Computed values

Na3Nd2PaTe6 (C2/m); r²SCAN+rVV10; Pa-site m_spin magnitude (incl. SOC, excl. 4f moments) 0.97 Bohr magnetons; total spin magnetization (SOC included, 4f moments excluded) 1.50 μB per formula unit